Crystal & Symmetry & System & Functional & Remark & Result \\
\hline
HF-dosed-and-adsorbed Si(100)(2×1)-H (one H atop each dimer atom, 0.8 HF taken up per nm²) & - & removal of one surface atom as SiHF(g), surface area of 1.18 nm² per cell & HSE06//r2SCAN+rVV10 & not checked against measurements; a rebuilt layer, which a real surface needn't reach; an upper bound & removal energy (at the easiest site found, with any ligands taken from the surface) 4.05 eV \\
MoSi2 & I4/mmm & free-standing 1.19 nm thick (101) film, 12 atomic layers, both faces Si-terminated and cut 0.99 Å above the next Mo layer & PBEsol on rescaled r2SCAN geometries & not checked against measurements & excess energy over the bulk crystal (0 K) 0.354 eV/atom; excess energy per nominal surface area (0 K) 2.53 J/m² \\